When a strontium substitutional on germanium in ordered GeSe0.75S0.25 in #2 (ordered alloy, 2i site coordinated by 1 S and 2 Se, mean distance 2.53 Å) is calculated with r2SCAN+rVV10, the Bader charge on Sr for defect charge state q = 0 is 1.49 e.